Simulation summary

Crystal, System, Method, Remark, Result
"(Gd, Ti)-codoped Pbcn HfO2 with 6.25% Gd and 3.12% Ti on the cation sublattice and 1.56% compensating vacancies on the O sublattice", "cell and ions relaxed to zero stress, single Hf29Gd2TiO63 SQS cell", r2SCAN+rVV10, -, mean qB(Gd) 2.22 e; mean qB(Hf) 2.73 e; mean qB(Ti) 2.38 e; mean qB(O) -1.36 e
Gd-substituted m-phase Hf0.5Zr0.5O2 (P21/c) with a Gd cation fraction of 12.5% and a compensating O-vacancy fraction of 3.12%, "cell and ions relaxed to zero stress, single Hf14Zr14Gd4O62 SQS cell", r2SCAN+rVV10, -, mean qB(Gd) 2.20 e; mean qB(Hf) 2.71 e; mean qB(Zr) 2.67 e; mean qB(O) -1.36 e
"gadolinium and tantalum co-doped ZrO2, antipolar orthorhombic phase (Pbca), at 12.5% and 12.5% of cation sites, respectively", "cell and ions relaxed to zero stress, single Zr24Gd4Ta4O64 SQS cell", r2SCAN+rVV10, -, mean qB(Gd) 2.20 e; mean qB(Zr) 2.69 e; mean qB(Ta) 3.03 e; mean qB(O) -1.33 e
tetragonal P42/nmc Hf0.5Zr0.5O2 with Gd substituting 12.5% of the cation sites and charge-compensating vacancies on 3.12% of the O sites, "coherent with the (001) plane of the polar phase at 0% biaxial strain, in its own most stable orientation, one SQS supercell (Hf14Zr14Gd4O62)", r2SCAN+rVV10, "the tetragonal cell is distorted, and is tetragonal only on average", mean qB(Gd) 2.22 e; mean qB(Hf) 2.73 e; mean qB(Zr) 2.69 e; mean qB(O) -1.37 e